According to r2SCAN meta-GGA, Al4 Mg1 Pt1 (Cmcm, orthorhombic) has a states at the Fermi level of 0.28 per eV per atom.

At the r2SCAN+rVV10 level, Ba1 Te8 Ti4 (R-3m, rhombohedral) shows a mean Bader basin volume (Ba) of 31.2 Å³, a mean Bader basin volume (Ti) of 11.3 Å³ and a mean Bader basin volume (Te) of 42.4 Å³.

At the r2SCAN meta-GGA level, Bi1 Co1 Sb1 (Pmn2_1, orthorhombic) shows a unscreened plasma energy of free electrons of 3.26 eV, a least unscreened plasma energy over polarisations of 2.40 eV, a lowest plasmon of 16.85 eV, a sunlight absorbed by an opaque piece of 45 %, a daylight through a 10 nm film of 14 % and a width of hyperbolic range of 0.19 eV.

At the r2SCAN+rVV10 level, Ga1 Rb1 Sn1 Te3 (Cmcm, orthorhombic) shows an absorption of a small sphere in water (400 to 700 nm) of 7.0 μm²/μm³ and an absorption of a small sphere in water (700 to 1350 nm) of 2.5 μm²/μm³.

At the r2SCAN+U+rVV10 level, Br4 Cs1 Cu1 Rb1 (P2_1, monoclinic) shows a nearest neighbours (Cu–Br) of 2.36 Å, a nearest neighbours (Rb–Br) of 3.37 Å and a nearest neighbours (Cs–Br) of 3.64 Å.

According to r2SCAN+rVV10, Ba3 Sb4 Sn2 (C2/m, monoclinic) has an electrons per atom (filled shells, Ba 5p) of 6.0, a band centre from the Fermi level (filled shells, Ba 5p) of -13.99 eV, an electrons per atom (filled shells, Sn 5s) of 1.7, a band centre from the Fermi level (filled shells, Sn 5s) of -6.79 eV, an electrons per atom (filled shells, Sn 5p) of 2.4 and an electrons per atom (filled shells, Sb 5s) of 1.7.

According to r2SCAN shifted to the HSE06 gap, H3 In2 O9 P3 (P6_3/m, hexagonal) has an onset of direct absorption at 1 per μm of 6.81 eV, a calculated onset above band gap of 0.20 eV, an onset of direct absorption at 10 per μm of 7.21 eV, a direct absorption at 589 nm of 0.00 per μm and an efficiency of an ideal solar cell 0.5 μm thick by direct absorption of 0.0 %.

According to r2SCAN meta-GGA, Ca1 Ir4 La1 (F-43m, cubic) has a states at the Fermi level per eV per atom of its element (Ca 3d) of 0.12, a states at the Fermi level per eV per atom of its element (La 5d) of 0.29, a states at the Fermi level per eV per atom of its element (La 4f) of 0.066 and a states at the Fermi level per eV per atom of its element (Ir 5d) of 1.41.

According to r2SCAN meta-GGA, ordered K0.75Na0.25H (Cmmm, orthorhombic) has an energy above hull of 30 meV/atom, a cohesive energy of 1.88 eV/atom and a density of 1.47 g/cm³.

At the r2SCAN+rVV10 level, Ba2 O1 Se3 Zr1 (Immm, orthorhombic) shows an elastic constant (C11) of 168 GPa, an elastic constant (C12) of 38.5 GPa, an elastic constant (C13) of 30.8 GPa, an elastic constant (C22) of 140 GPa, an elastic constant (C23) of 22.4 GPa and an elastic constant (C33) of 122 GPa.

According to r2SCAN+U, Ag2 Mg1 Mn1 O4 (P2/m, monoclinic) has a bulk modulus of 143 GPa.

At the r2SCAN+U level, Cu1 Na2 O6 Pt2 (C2/m, monoclinic) shows an energy above hull of 0.0 meV/atom, a density of 7.50 g/cm³ and a formation energy with spin-orbit coupling of -1.152 eV/atom.

At the r2SCAN meta-GGA level, Al3 Cu2 Hf3 Ir1 (P-62m, hexagonal) shows a unscreened plasma energy of free electrons of 3.21 eV, a least unscreened plasma energy over polarisations of 2.71 eV, a lowest plasmon of 16.58 eV, a sunlight absorbed by an opaque piece of 47 %, a daylight through a 10 nm film of 26 % and a width of hyperbolic range of 0.00 eV.

At the r2SCAN meta-GGA level, La6CO3N2 (C2/m) shows a reflectance (450 nm) of 16 %, a reflectance (550 nm) of 12 %, a reflectance (633 nm) of 13 % and a reflectance (650 nm) of 15 %.

At the r2SCAN meta-GGA level, Ca5Zn2Sn (I4/mcm) shows a volume of 29.9 Å³ per atom.

At the r2SCAN meta-GGA level, Ca1 F6 Ir1 (R-3, rhombohedral) shows a nearest neighbours (Ir–F) of 1.94 Å and a nearest neighbours (Ca–F) of 2.26 Å.

At the r2SCAN meta-GGA level, C4 Ta1 Ti3 (Cmmm, orthorhombic) shows an interband ε2 (3 eV) of 18 and an interband ε2 (5 eV) of 11.

At the r2SCAN meta-GGA level, Ce1 O5 P1 Tl1 (C2/c, monoclinic) shows a mean Bader charge (Tl) of 0.80 e, a mean Bader charge (Ce) of 2.47 e, a mean Bader charge (P) of 3.86 e and a mean Bader charge (O) of -1.43 e.

At the r2SCAN meta-GGA level, Ba4 P5 Pt5 (Cmcm, orthorhombic) shows a plasma frequency of 3.04 eV, a rms Fermi velocity of 4.77 ×10⁵ m/s, a resistivity times mean free path of 27.7 ×10⁻¹⁶ Ω m², a lowest plasma frequency of 2.05 eV, a highest plasma frequency of 4.07 eV and a resistivity times mean free path along best axis of 16.0 ×10⁻¹⁶ Ω m².

At the r2SCAN meta-GGA level, Pd2Au2In (C2/m) shows a calculated band gap with spin-orbit coupling of 0.00 eV.

At the r2SCAN meta-GGA level, KErP4O12 (P21) (remark: 4f levels left out) shows an energy above hull of 5 meV/atom and a density of 3.72 g/cm³.

At the r2SCAN meta-GGA level, Co1 Ti1 Zn2 (Pmmn, orthorhombic) shows a plasma frequency of 2.66 eV, a rms Fermi velocity of 2.92 ×10⁵ m/s, a resistivity times mean free path of 23.1 ×10⁻¹⁶ Ω m², a lowest plasma frequency of 1.36 eV, a highest plasma frequency of 3.32 eV and a resistivity times mean free path along best axis of 15.7 ×10⁻¹⁶ Ω m².

At the r2SCAN meta-GGA level, Nb1 V1 W14 (Cmmm, orthorhombic) shows a reflectance (450 nm) of 52 %, a reflectance (550 nm) of 55 %, a reflectance (633 nm) of 58 % and a reflectance (650 nm) of 58 %.

At the r2SCAN+rVV10 level, Ag2 Cu1 Te4 V1 (P-42m, tetragonal) shows a distance to the next valence band of 0.05 eV.

According to r2SCAN meta-GGA, HfPtGa5 (P4/mmm) has an electrons per atom (filled shells, Ga 4p) of 2.0 and a band centre from the Fermi level (filled shells, Ga 4p) of -4.50 eV.

According to r2SCAN meta-GGA, La2ScPd3Al4 (P-4m2) has a permittivity at 633 nm (ε1) of -7.0 and a permittivity at 633 nm (ε2) of 13.

At the r2SCAN meta-GGA level, Co1 Ga6 Y1 (P4/mmm, tetragonal) shows an absorption of a small sphere in water (400 to 700 nm) of 12 μm²/μm³ and an absorption of a small sphere in water (700 to 1350 nm) of 5.2 μm²/μm³.

According to r2SCAN shifted to the HSE06 gap, Cs2 O4 Sn1 Ti1 (Pmmn, orthorhombic) has a refractive index at 589 nm (along a) of 2.03, a refractive index at 589 nm (along b) of 2.08 and a refractive index at 589 nm (along c) of 1.94.

According to r2SCAN meta-GGA, Ti4NbRu5 (P4/mmm) has a shear modulus of 108 GPa, a Young's modulus of 282 GPa, a Poisson ratio of 0.30, a density of 8.94 g/cm³, a hydrostatic bulk modulus of 235 GPa and a universal anisotropy index of 0.19.

At the r2SCAN meta-GGA level, Au1 Ni1 Sn1 (F-43m, cubic) shows an interband ε2 (3 eV) of 10 and an interband ε2 (5 eV) of 5.8.

According to r2SCAN meta-GGA, Al1 F4 H1 Rb2 (P4/mmm, tetragonal) has a calculated band gap of 5.83 eV.

At the r2SCAN meta-GGA level, Ir3 P4 Ru1 Y2 (P-4m2, tetragonal) shows a states at the Fermi level of 0.35 per eV per atom.